Computed values

Task: estimate the r2SCAN result for a Ga atom (with a share of the trapped electrons; neighbours O at 1.85, 1.87 and 1.89 Å; nearest metal Ga at 2.39 Å; 3.36 Å from the defect) at interstitial H (charge -1; as a hydroxyl; nearest metals Ga at 2.3 Å, Ga at 2.5 Å, Ga at 2.6 Å, Zn at 2.7 Å and Ga at 2.9 Å) in amorphous Ga-Zn oxide (Ga:Zn = 5:1) (remark: not checked against measurements; a learned potential made the glass; metals trap two of the electrons; without the cell's charged background, about 0.2 eV higher per unit of positive charge; with the core hole its sign may differ).
Answer: initial-state chemical shift of the Ga 1s binding energy from its mean in the defect-free film -0.07 eV and initial-state Ga 1s core-level binding energy shift relative to the same atom in the defect-free structure -0.26 eV

Task: estimate the r2SCAN result for a Ga atom (bonded to 4 O; 3.68 Å from the defect) at an O vacancy holding one H (charge +1; as H on metal; the missing O was bonded to 2 Ga and 1 Zn; nearest metals Ga at 1.7 Å, Zn at 3.0 Å, Ga at 3.0 Å, Ga at 3.2 Å and Ga at 3.5 Å) in amorphous Ga-Zn-O with Ga:Zn = 2:1 (remark: not checked against measurements; a learned potential made the glass; includes a lasting rearrangement of the glass; without the cell's charged background, about 0.2 eV higher per unit of positive charge; with the core hole its sign may differ).
Answer: initial-state chemical shift of the Ga 1s binding energy from its mean in the defect-free film 0.03 eV and initial-state Ga 1s core-level binding energy shift relative to the same atom in the defect-free structure -0.16 eV

Task: estimate the r2SCAN result for a Ga atom (bonded to 4 O; to 5 O without the defect; 1.95 Å from the defect) at an O vacancy (charge 0; the missing O was bonded to 4 Ga; nearest metals Ga at 1.5 Å, Ga at 2.0 Å, Ga at 2.3 Å, Ga at 2.4 Å and Ga at 3.3 Å) in amorphous In-Ga-O with In:Ga = 1:5 (remark: not checked against measurements; a learned potential made the glass; with the core hole its sign may differ).
Answer: initial-state chemical shift of the Ga 1s binding energy from its mean in the defect-free film 0.04 eV and initial-state Ga 1s core-level binding energy shift relative to the same atom in the defect-free structure 0.35 eV

Q: What does r2SCAN give for a Ga atom (bonded to 4 O; to 5 O without the defect; 2.19 Å from the defect) at an O vacancy holding two H (charge +2; as one H on metal and a hydroxyl; the missing O was bonded to 2 Ga and 1 Zn; nearest metals Ga at 1.9 Å, Ga at 2.2 Å, Zn at 2.6 Å, Ga at 3.0 Å and Ga at 3.6 Å) in amorphous multicomponent oxide with In, Ga and Zn cations in a mole ratio of 1:4:1 (remark: not checked against measurements; a learned potential made the glass; without the cell's charged background, about 0.2 eV higher per unit of positive charge; with the core hole its sign may differ)?
A: The initial-state chemical shift of the Ga 1s binding energy from its mean in the defect-free film is 0.62 eV and the initial-state Ga 1s core-level binding energy shift relative to the same atom in the defect-free structure is 0.49 eV.